DFT results

Calculations on the (100) surface of In3AlP4 in P-43m with the study of adsorption in HSE06+D4 (starting from r²SCAN's structures) yield an adsorption energy of O by HSE06+D4 of 0.15 eV, an adsorption energy of S by HSE06+D4 of 0.01 eV and an adsorption energy of O less that of S by HSE06+D4 of 0.14 eV.
Calculations on BaB2O4 in C2/c with r²SCAN+rVV10 yield a net magnetic moment of 0.00 μB/atom.
Calculations on a (0001) slab of Ni3In2Sb in P3m1 with the study of adsorption in HSE06 (starting from r²SCAN's structures) yield an adsorption energy of H by HSE06 of -0.47 eV, an adsorption energy of S by HSE06 of -0.76 eV and an adsorption energy of H less that of S by HSE06 of 0.29 eV.
Calculations on Tm3Rh2Ge2 in Pbcm with r2SCAN yield a volume of 19.6 Å³/atom.
With r²SCAN+rVV10, we obtain for K8FeSb7S16 in C2 a formation energy of -0.86 eV/atom.
With RPBE, we obtain for tetragonal Pt2Si (remark: +0.04 eV on another face) an adsorption energy of H less that of CO by RPBE of 1.14 eV.
Calculations on a (010) slab of Th2Ge2SiTe in Amm2 with r2SCAN (remark: on the first side of (010), next to Te and Th) yield a barrier to splitting gaseous H2 in r2SCAN of 1.94 eV and a transition-state energy for splitting H2 in r2SCAN of 1.94 eV.
With r²SCANh, we obtain for PbTi7Si16O48 in P2 a volume of 11.7 Å³/atom.
Calculations on Ag2W5S12 in P2 with HSE06 yield a calculated least direct gap of 2.04 eV.
With r²SCAN+rVV10, we obtain for CuTe2 in P-3m1 a net magnetic moment of 0.00 μB/atom.
Calculations on a (001) slab of ScAg3 in I4/mmm with r2SCAN yield a surface energy of 1.33 J/m2.
With r²SCAN+rVV10, we obtain for GaAsO3 in R-3 a formation energy of -1.70 eV/atom.
Calculations on MnCoC in P21/c with r2SCAN yield a volume of 9.8 Å³/atom.
With r²SCAN+rVV10, we obtain for CsTa8Te12 in P-1 a bulk modulus of 20 GPa.
With HSE06, we obtain for MgB2C2 in Cmce a calculated band gap of 1.90 eV.
With r2SCAN, we obtain for Ta3Co4Zn in R-3m a formation energy of -0.20 eV/atom.